Computed values

Formula, Symmetry, System, Method, Remark, Result
initially adsorbate-free Al(111) slab with O added at an areal density of 7.3 nm⁻², -, "recoil ejection of O from the surface, momentum imparted along the outward normal to the topmost atom, O, held to the surface by 3 O-Al bonds, 0.83 nm² surface cell at 0 K", r²SCAN molecular dynamics, not checked against measurements, "residual outward E_k of escaped O (est., E_recoil = 10.56 eV) 0.37 eV; residual outward E_k of escaped O (est., E_recoil = 10.98 eV) 1.17 eV; residual outward E_k of escaped O (est., E_recoil = 11.88 eV) 2.42 eV"
Ge4Se3S, P-1, "interstitial zinc atom (Zn_i), ordered phase of the alloy", DD-RSH-CAM, a further charge may be stable; a lower state may be missing; this method missed its lab check, max. stable charge state q 2 e; lowest charge state that is stable 0.00 e
N diffusion along the Σ7 (0001) twist grain boundary in hcp Ru, -, -, GGA-PBEsol, the same calculation in r2SCAN missed its lab check, relative stability of substitutional N (energy above the lowest-energy N state there) 1.78 eV; excess energy of N on an interstitial site over the most favorable N configuration there 0.00 eV
"aminated m-HfO2(001) surface with bridging NH2 and bridging OH coverages of 3.8 and 3.8 nm⁻², respectively", -, "O atom (in HO2; bonded to O, and to Hf of the surface) of reacted O3 (split into HO2 (with H from the slab, on Hf) and H2NO (with NH2 from the slab, with no bond to the surface)), adsorption density 0.95 nm⁻²", r²SCAN+rVV10, "the surface is metastable, as it has a lower form; other products may be lower", bond distance R(O–O) 1.39 Å; d(O–Hf_surf) 2.28 Å; vertical distance above the highest heavy atom of the adsorbate-free surface 0.9 Å
Sb monomer at a close-packed step on Nb(110), -, -, transition-state theory on PBEsol, the same calculation in r2SCAN+rVV10 missed its lab check on barriers, "hopping rate per path along the step edge, at its foot, at 25 °C 340 s⁻¹; hopping rate per path along the step edge, at its foot, at 100 °C 32000 s⁻¹; hopping rate per path along the step edge, at its foot, at 250 °C 5.6e+06 s⁻¹; hopping rate per path along the step edge, at its foot, at 400 °C 9.9e+07 s⁻¹"
initially adsorbate-free Cu(111) slab with S added at an areal density of 1.5 nm⁻², -, "recoil ejection of S from the surface, momentum imparted along the outward normal to the topmost atom, S, held to the surface by 3 S-Cu bonds, 0.66 nm² surface cell at 0 K", r²SCAN, -, ⟨d(S-Cu)⟩ to the surface before the kick 2.21 Å; pre-kick Bader charge of the kicked S -0.60 e; average Bader charge on the bonded Cu neighbours prior to recoil 0.12 e
single Ga adatom on monolayer MoSe2, -, -, transition-state theory on PBEsol with r²SCAN+rVV10's prefactor, the same calculation in r2SCAN+rVV10 missed its lab check on barriers, "rate constant k_hop(25 °C) per path, easiest direction 2.2e+09 s⁻¹; rate constant k_hop(100 °C) per path, easiest direction 1e+10 s⁻¹; rate constant k_hop(250 °C) per path, easiest direction 5.6e+10 s⁻¹; rate constant k_hop(400 °C) per path, easiest direction 1.4e+11 s⁻¹"
bilayer of BiTeBr (Te-Bi-Br from the bottom) midway between AbC AbC and AbC BcA stacking, -, "atomic planes listed from the bottom, A/B/C for anions and a/b/c for cations", optB86b-vdW, not checked against measurements; sensitive to the choice of valence shells, ΔE relative to AbC AbC stacking 24.80 meV per unit cell; distance from the top atomic plane of the lower layer to the bottom atomic plane of the upper layer 3.234 Å